Calculated properties

magnesium aluminum oxide spinel, boron substituting for magnesium, chemical potentials referenced to the elemental phases; DFT-HSE06 (remark: a lower state may be missing; not checked against measurements); defect formation energy with E_F halfway between the VBM and CBM: 2.59 eV; preferred defect charge q with the electron chemical potential at mid-gap: 1 e; charge-state +1 formation energy (E_F at the VB maximum): -1.00 eV; charge-state 0 formation energy (E_F at the VB maximum): 5.76 eV; charge-state -1 formation energy (E_F at the VB maximum): 12.56 eV
an isolated pair of neutral Sr and Rh atoms, lowest electronic state found, relative to the separate atoms; scalar-relativistic r2SCAN (remark: not checked against measurements); potential energy of interaction with the atoms 0.7 Å apart: 840.3 eV; potential energy of interaction with the atoms 0.8 Å apart: 512.5 eV; potential energy of interaction with the atoms 0.9 Å apart: 309.0 eV; potential energy of interaction with the atoms 1 Å apart: 186.3 eV; potential energy of interaction with the atoms 1.1 Å apart: 113.3 eV; potential energy of interaction with the atoms 1.2 Å apart: 69.20 eV